| Compound | Case | Method | Remark | Fermi contact term for ⁶⁹Ga [MHz] | b(⁶⁹Ga) (axial hf term, A∥ = a + 2b) [MHz] |
|---|---|---|---|---|---|
| alpha-GaN | lithium-manganese pair (Li_Ga–Mn_Ga), charge -2, spin 2, about Cs symmetry, nucleus: Ga with 4 N at 1.89 to 1.96 Å, 3.15 Å from the atom with the most spin, mean of 2 alike | PBEsol on HSE06 geometries | the isotropic part lacks core polarization | 40.8 | 2.03 |